Simulation summary

When CsCl-type PdMg is calculated with r2SCAN meta-GGA, the electronic density of states near the Fermi level (within about 0.2 eV) is 0.412 states/eV per atom, the average electron speed at the Fermi level is 6.392 10⁵ m/s and the melting temperature is 1682 K.

When Nd₂NiO₄ (#139) is calculated with r2SCAN+rVV10 (remark: not the ground state; doubtful), the electronic density of states near the Fermi level (within about 0.2 eV) is 0.273 states/eV per atom and the degree of spin polarisation around E_F is 99.99 %.

We ran DFT (PBE) on Sr₂TaSnO₆ (#123) (at 5 GPa) and found that its electronic density of states near the Fermi level (within about 0.2 eV) is 0.227 states/eV per atom.

We ran r2SCAN meta-GGA on PdAu (#166) ((101̄0)-plane biaxial strain: +0.75%) and found that its electronic density of states near the Fermi level (within about 0.2 eV) is 0.568 states/eV per atom and its average electron speed at the Fermi level is 5.593 10⁵ m/s.

We ran DFT (PBE) on fluorite-type PtSn₂ and found that its electronic density of states near the Fermi level (within about 0.2 eV) is 0.363 states/eV per atom, its average electron speed at the Fermi level is 8.860 10⁵ m/s, its Voigt–Reuss–Hill shear modulus is 24.56 GPa, its polycrystalline Young's modulus (Hill) is 67.62 GPa, its second-order elastic constant C11 is 132.3 GPa and its second-order elastic constant C12 is 70.62 GPa.

We ran BLYP on Cu2GaN2I (I-4m2) and found that its electronic density of states near the Fermi level (within about 0.2 eV) is 0.384 states/eV per atom, its Voigt–Reuss–Hill shear modulus is 28.93 GPa, its polycrystalline Young's modulus (Hill) is 78.52 GPa, its second-order elastic constant C11 is 155.4 GPa, its second-order elastic constant C12 is 107.6 GPa and its second-order elastic constant C13 is 56.60 GPa.

When PdAuAgBi (#166) (at 10 GPa) is calculated with r2SCAN meta-GGA, the electronic density of states near the Fermi level (within about 0.2 eV) is 0.268 states/eV per atom.

When YAl2 (Fd-3m) is calculated with PW91, the electronic density of states near the Fermi level (within about 0.2 eV) is 0.590 states/eV per atom.

We ran TPSS on V3Co (Pm-3n) (remark: doubtful) and found that its electronic density of states near the Fermi level (within about 0.2 eV) is 0.735 states/eV per atom.

We ran DFT (PBE) on LuCo₂GeSi (#107) and found that its electronic density of states near the Fermi level (within about 0.2 eV) is 0.569 states/eV per atom, its Voigt–Reuss–Hill shear modulus is 82.48 GPa, its polycrystalline Young's modulus (Hill) is 207.3 GPa, its second-order elastic constant C11 is 230.6 GPa, its second-order elastic constant C12 is 92.53 GPa and its second-order elastic constant C13 is 99.84 GPa.

When CrMnO₄ (#65) (uniaxially strained by +1.6% along [001]) is calculated with DFT (PBE), the electronic density of states near the Fermi level (within about 0.2 eV) is 0.291 states/eV per atom, the degree of spin polarisation around E_F is -78.26 %, the largest local magnetic moment (spin contribution) is 2.507 μ_B, the energy difference ΔE with respect to the unstrained lattice is 2.472 meV atom⁻¹ and the uniaxial stress (tension positive) is 5.550 GPa.

We ran DFT (PBEsol) on InAlNAs (Pmm2) and found that its electronic density of states near the Fermi level (within about 0.2 eV) is 0.231 states/eV per atom and its average electron speed at the Fermi level is 7.295 10⁵ m/s.

When Fe3Co2Ni (P4/mmm) is calculated with WC, the electronic density of states near the Fermi level (within about 0.2 eV) is 1.045 states/eV per atom, the degree of spin polarisation around E_F is -73.38 % and the largest local magnetic moment (spin contribution) is 2.706 μ_B.

When TaWS₃Te (#156) is calculated with optB88-vdW, the electronic density of states near the Fermi level (within about 0.2 eV) is 0.728 states/eV per atom.

We ran DFT (PBEsol) on ZrTa₃Si₄ (#25) and found that its electronic density of states near the Fermi level (within about 0.2 eV) is 0.443 states/eV per atom.

When AuAl2Bi2 (C2/c) is calculated with DFT (PBEsol), the electronic density of states near the Fermi level (within about 0.2 eV) is 0.355 states/eV per atom.

We ran SCAN on CuGeAl₂S₅ (#156) (remark: doubtful) and found that its electronic density of states near the Fermi level (within about 0.2 eV) is 0.343 states/eV per atom.

We ran DFT (PBE) on ditantalum nitride (#162) and found that its electronic density of states near the Fermi level (within about 0.2 eV) is 0.347 states/eV per atom.

When MnP-type palladium monogermanide (uniaxially strained by -1.5% along [001]) is calculated with DFT (PBE) (remark: doubtful: the k-mesh, or the interpolation on it, may be too coarse), the electronic density of states near the Fermi level (within about 0.2 eV) is 0.247 states/eV per atom.

We ran DFT (PBE) on SrRuN₂ (#129) and found that its electronic density of states near the Fermi level (within about 0.2 eV) is 0.611 states/eV per atom.

When α-zirconium monosilicide (#62) is calculated with DFT (PBEsol), the electronic density of states near the Fermi level (within about 0.2 eV) is 0.265 states/eV per atom, the Voigt–Reuss–Hill shear modulus is 100.0 GPa and the polycrystalline Young's modulus (Hill) is 246.1 GPa.

When CrMnB₈ (#12) is calculated with DFT-LDA, the electronic density of states near the Fermi level (within about 0.2 eV) is 0.223 states/eV per atom, the degree of spin polarisation around E_F is 29.22 % and the largest local magnetic moment (spin contribution) is 0.401 μ_B.

When PtNi₃Si₄ (#6) ((010)-plane biaxial strain: +2.4%) is calculated with WC, the electronic density of states near the Fermi level (within about 0.2 eV) is 0.314 states/eV per atom.

We ran PW91 on Ba₂TiTaO₆ (#123) and found that its electronic density of states near the Fermi level (within about 0.2 eV) is 0.231 states/eV per atom.

When Li₂ScTa (#25) is calculated with DFT (PBE), the electronic density of states near the Fermi level (within about 0.2 eV) is 0.839 states/eV per atom and the average electron speed at the Fermi level is 2.983 10⁵ m/s.

We ran DFT (PBEsol) on MnFeCoNi (#38) and found that its electronic density of states near the Fermi level (within about 0.2 eV) is 0.954 states/eV per atom, its degree of spin polarisation around E_F is -60.75 % and its largest local magnetic moment (spin contribution) is 3.217 μ_B.

When ScBN₂ (#123) is calculated with DFT-LDA (remark: doubtful), the electronic density of states near the Fermi level (within about 0.2 eV) is 0.148 states/eV per atom.

When copper thiophosphate (#6) ((001)-plane biaxial strain: +1.6%) is calculated with r2SCAN meta-GGA, the electronic density of states near the Fermi level (within about 0.2 eV) is 0.408 states/eV per atom, the energy difference ΔE with respect to the unstrained lattice is 4.128 meV atom⁻¹ and the average in-plane stress (tensile positive) is 2.439 GPa.

When Ba₂RuNbO₆ (#123) ((110)-plane biaxial strain: +3%) is calculated with MS2, the electronic density of states near the Fermi level (within about 0.2 eV) is 0.201 states/eV per atom, the degree of spin polarisation around E_F is -75.86 %, the largest local magnetic moment (spin contribution) is 0.830 μ_B, the energy difference ΔE with respect to the unstrained lattice is 22.25 meV atom⁻¹ and the average in-plane stress (tensile positive) is 8.717 GPa.

We ran DFT (PBE) on TaSiC₂ (#156) and found that its electronic density of states near the Fermi level (within about 0.2 eV) is 0.217 states/eV per atom, its Voigt–Reuss–Hill shear modulus is 89.06 GPa, its polycrystalline Young's modulus (Hill) is 233.1 GPa, its second-order elastic constant C11 is 367.8 GPa, its second-order elastic constant C12 is 107.0 GPa and its second-order elastic constant C13 is 120.0 GPa.

We ran r2SCAN meta-GGA on Cd₃B₂Ge₃C₂ (#187) (at 3 GPa) and found that its electronic density of states near the Fermi level (within about 0.2 eV) is 0.311 states/eV per atom.

When Co2HfGa2 (I4/mmm) (+2% uniaxial strain along [001]) is calculated with DFT-LDA, the electronic density of states near the Fermi level (within about 0.2 eV) is 0.634 states/eV per atom.